ordered Rb$_{0.5}$K$_{0.5}$ScS$_2$ in P$\bar{6}$m2 by PET-MAD-S 1.6+D3(BJ) (machine-learned potential) → volume 23.2 Å³/atom
LaFeCN in P4/nmm, at 10 gigapascals by DFT-PBEsol → density of states within about 0.2 eV of the Fermi level 0.393 states/eV per atom
Hg3Zn3S4Se2 in P3m1, +1.5% uniaxial strain along [11-20], other dimensions held by PET-OMat-S+D3(BJ) (machine-learned potential) → energy relative to the unstrained cell 1.326 meV/atom, uniaxial stress, positive in tension 1.183 GPa
Cr$_6$FePd$_5$ in Immm by DFT-r2SCAN (remark: doubtful: it includes the strain energy of another functional's geometry) → energy of formation 0.33 eV/atom